{"formula": "α-alumina", "sg": "R-3c, no. 167", "case": "magnesium–carbon complex (Mg_Al–C_Al), charge -1, spin 1/2, about C1 symmetry, nucleus: Mg with 6 O at 1.94 to 2.10 Å, part of the defect, 2.96 Å from the atom with the most spin", "xc": "HSE06", "²⁵Mg nuclear quadrupole coupling constant [MHz]": 7.07, "electric field gradient asymmetry parameter": 0.46, "Voronoi spin population of the atom [electrons]": 0.002}
{"formula": "MgO", "sg": "Fm-3m", "case": "Ga on Mg's site next to interstitial H, charge -1, spin 1/2, about C3v symmetry, nucleus: Mg with 6 O at 2.01 to 2.12 Å, 4.29 Å from the atom with the most spin, mean of 3 alike", "xc": "DD-PBE0 on HSE06 geometries", "remark": "this charge is never the stable one", "²⁵Mg nuclear quadrupole coupling constant [MHz]": -4.93, "Voronoi spin population of the atom [electrons]": 0.009}